Calculated properties

Q: What does DFT-HSE06 give for Sb on Y's site in cubic Y2O3 in Ia-3 (charge -3, spin 1/2, on the Y site with 6 O at a mean 2.28 Å, about C2 symmetry, nucleus: O with 1 Sb at 2.15 Å and 3 Y at 2.15 to 2.18 Å, 2.15 Å from the atom with the most spin, mean of 2 alike) (remark: this charge is never the stable one)?
A: The net p-electron spin within the atom's projector augmented-wave sphere is 0.059 electrons.